Computed values

- GeGa3SbSe7 (space group P3m1): rVV10 minimum optical phonon frequency ω_min at the Γ point (imaginary modes negative) -78.71 cm^-1
- zincblende copper monobromide, (001) in-plane biaxial strain of +2%: PBEsol minimum optical phonon frequency ω_min at the Γ point (imaginary modes negative) 134.1 cm^-1
- Sn2Cd6Se7Te (space group Pm): PET-OMAD-S (machine-learned potential) minimum optical phonon frequency ω_min at the Γ point (imaginary modes negative) 31.68 cm^-1
- In4TeSe2S (space group R3m): PET-MAD-S 1.6+D3(BJ) (machine-learned potential) minimum optical phonon frequency ω_min at the Γ point (imaginary modes negative) 18.84 cm^-1
- Li2PtF6 (lithium hexafluoroplatinate(IV)) (space group P42/mnm), (001) in-plane biaxial strain of +3%: PBEsol minimum optical phonon frequency ω_min at the Γ point (imaginary modes negative) 62.47 cm^-1, average electronic part of the relative permittivity 2.635, directionally averaged long-wavelength refractive index 1.623, optical anisotropy Δn (n_e − n_o) 0.056 [expt.: unstrained Li2PtF6 (P42/mnm): refractive index = 1.61 (single crystal, middle principal value)]
- SnHgAg2Se4 (space group I-42m): PBEsol minimum optical phonon frequency ω_min at the Γ point (imaginary modes negative) 20.58 cm^-1
- CdCl2 (cadmium dichloride) (space group R-3m), (0001) in-plane biaxial strain of -1.5%: PET-OMat-S+D3(BJ) (machine-learned potential) minimum optical phonon frequency ω_min at the Γ point (imaginary modes negative) 124.6 cm^-1
- rutile tin(IV) oxide (space group P42/mnm), [001] axis strained uniaxially by -3%: rigid-ion Morse (force field) minimum optical phonon frequency ω_min at the Γ point (imaginary modes negative) 169.2 cm^-1